First-principles data

La₂NBr in No. 194 by DFT-r2SCAN -> energy of formation -1.69 eV per atom
LiCN in Pnma by r2SCAN+rVV10 -> energy of formation -0.32 eV per atom [expt.: formation enthalpy -121 kJ/mol]
ErMnNi₄ in No. 216 by DFT-r2SCAN -> energy of formation -0.37 eV per atom
Fe₄Ni in No. 166 by r2SCAN+rVV10 -> energy of formation -0.04 eV per atom
Sr2Mg17H in C2, no spin by DFT-r2SCAN -> energy of formation -0.06 eV per atom
Ti₂Pt₃ in No. 63 by DFT-r2SCAN -> energy of formation -1.00 eV per atom
Co₇Al in No. 225 by DFT-r2SCAN -> energy of formation -0.07 eV per atom
YInTe₂ in No. 166 by r2SCANh -> energy of formation -1.20 eV per atom
Na₃Zn₂O₄ in No. 58 by r2SCAN+rVV10 -> energy of formation -1.47 eV per atom
Hf3Ir5B2 in P4/mbm by DFT-PBEsol -> energy of formation -0.82 eV per atom
HgZn4Se4S in Imm2 by DFT-r2SCAN -> energy of formation -0.74 eV per atom
LaAlGe in I41md by r2SCAN+rVV10 -> energy of formation -0.81 eV per atom
AlHf₄N₃ in No. 194 by DFT-r2SCAN -> energy of formation -1.54 eV per atom
Tl₂MgTe₂ in No. 72 by DFT-r2SCAN -> energy of formation -0.61 eV per atom
CsCuO in No. 63 by DFT-HSE06 -> energy of formation -0.98 eV per atom
Pb₁₅Zr₁₆RuO₄₈ in No. 1 by DFT-r2SCAN -> energy of formation -2.68 eV per atom
Tm₃Sb in No. 86 by DFT-r2SCAN -> energy of formation -0.68 eV per atom
Hf₄N₃ in No. 166 by DFT-r2SCAN -> energy of formation -1.64 eV per atom
orthorhombic-II hafnium oxide by DFT-r2SCAN -> energy of formation -3.69 eV per atom [expt.: HfO2 (phase not stated): formation enthalpy -271.5 kcal/mol (298 K)]
Ti₂₄Mo₈C₂₄O in No. 6, non-spin-polarized by DFT-r2SCAN -> energy of formation -0.84 eV per atom
TmCuW₂O₈ in No. 13 by DFT-r2SCAN -> energy of formation -2.49 eV per atom
β-silver gallium oxide by r2SCANh -> energy of formation -1.36 eV per atom
Ba₁₇Ca₉LaO₂₇ in No. 156 by PBE0 -> energy of formation -2.66 eV per atom
tetragonal perovskite strontium stannate by r2SCAN+rVV10 -> energy of formation -2.56 eV per atom